Computed values

formula	space group	case	theory	result	expt.
Bi2Sb2SeTe5	#8	substitutional As impurity at the Bi site (site 1 of 2), 1 out of 6	HSE06	calculated widest gap near the Fermi level 0.309 eV; calculated gap between filled and empty levels 0.309 eV	-
PdBr2	#15	substitutional Te impurity at the Br site, dopant: Te, 4.17%	HSE06@PBE	calculated widest gap near the Fermi level 1.059 eV; calculated gap between filled and empty levels 1.059 eV; net spin moment of the cell 1 μB; largest spin moment on one atom 0.224 μB	-
ZnMg5O6	#12	substitutional Au impurity at the Mg site (site 3 of 3), dopant: Au, 6.67%	PBE	calculated widest gap near the Fermi level 1.108 eV; calculated gap between filled and empty levels 0.367 eV	-
SiGe	#119	with -0.8% equibiaxial strain applied parallel to (001)	HSE06	calculated widest gap near the Fermi level 0.984 eV; calculated gap between filled and empty levels 0.984 eV	Si0.5Ge0.5 (alloy, amorphous): optical gap 1.45 eV (film, hydrogenated a-Si,Ge:H, about 50 at.% Ge, glow discharge, Tauc plot)